Ta2VO6 (#12)
functional: r2SCAN
maximum spin magnetic moment on a single atom: 2.376 μ_B

CrSeBr (#156), 2D sheet, number of layers: 3
functional: HSE06
maximum spin magnetic moment on a single atom: 3.223 μ_B

(100) Fr2MoOCl5 surface (#107), slab thickness = 7.3 Å
functional: HSE06
maximum spin magnetic moment on a single atom: 0.483 μ_B

SrCrMn2F8 (Cmmm), (100) surface, 10.5 Å film
functional: r2SCAN
remark: not the ground state
maximum spin magnetic moment on a single atom: 4.433 μ_B

(0001) hexagonal Tb2O3 surface, slab thickness = 5.8 Å
functional: PBEsol+U
maximum spin magnetic moment on a single atom: 5.883 μ_B

(100) Li2RuSnO6 surface (#34), slab thickness = 4.9 Å
functional: r2SCAN
maximum spin magnetic moment on a single atom: 0.000 μ_B

Ba2LaRuS2O4 (#139)
functional: r2SCAN
remark: not the ground state
maximum spin magnetic moment on a single atom: 1.693 μ_B

KMnF3, thin film exposing the (100) face, roughly 9 Å in thickness, outermost F sites occupied by Cl
functional: HSE12
maximum spin magnetic moment on a single atom: 4.460 μ_B

Mg6VZnO8 (#123)
functional: mBJ
maximum spin magnetic moment on a single atom: 2.638 μ_B

KMnF2Cl2 (C2/m)
functional: PBEsol
remark: not the ground state
maximum spin magnetic moment on a single atom: 3.222 μ_B

Co8NiPt2 (#8)
functional: HSE06
remark: doubtful: the cells may be in different spin or electronic states, so their differences needn't come from the stated change
maximum spin magnetic moment on a single atom: 2.228 μ_B

RbCrF6 (#148)
functional: BLYP
maximum spin magnetic moment on a single atom: 0.918 μ_B